formula & space group & system & theory & remark & result \\
\hline
tetragonal FeIrPd$_6$ & P4/mmm, no. 123 & - & r²SCAN & doubtful & cell volume per atom 14.6 Å^3/atom \\
SnSiN2 & Ima2 & - & r²SCAN & - & unit cell dimension a 5.493 Å; unit-cell parameter b 7.489 Å; c-axis length 4.915 Å; density 5.743 g/cm3; mean nearest-neighbour distance 1.876 Å; shortest N nearest-neighbour distance 1.718 Å \\
cubic As$_4$S$_8$Si & F$\bar{4}$3m, no. 216 & at 4.5 GPa & HSE06+BSE & - & median optical transition energy 4.109 eV \\
rhombohedral GaSeTeTl & R3m, no. 160 & - & r²SCAN+D3(BJ) & - & lowest zone-centre optic mode frequency (negative when imaginary) 15.24 cm-1 \\
rhombohedral Co$_4$Ga$_3$Ge & R$\bar{3}$m, no. 166 & - & GGA-PBEsol & - & formation energy per atom -0.29 eV/atom \\
monoclinic Ag$_2$AsMn$_2$S$_6$ & C2/c, no. 15 & - & WC & doubtful: it includes the strain energy of another functional's geometry & relative energy vs. the C2/m ordering with 67% heteroatomic pairs -49.50 meV per atom \\
Xe & Fm-3m & - & r²SCAN+D3(BJ) & - & polycrystalline Poisson's ratio ν (Hill average) 0.241 \\
tetragonal Al$_3$Ca$_2$MgPt$_4$ & P$\bar{4}$m2, no. 115 & - & PBEsol+SOC & - & computed bandgap energy 0.00 eV \\